Computed values

Mn$_3$CoNiB$_5$ in Cmcm, double counting: fixed, bands: r2scan, kelvin: 600
functional: r²SCAN+DMFT at 600 K with a fixed double counting, paramagnetic
DMFT gap in the paramagnetic phase: 0.0 eV
largest long-time local moment (z component, paramagnetic DMFT): 1.17 μ_B
max. local √⟨m_z²⟩ (DMFT): 2.17 μ_B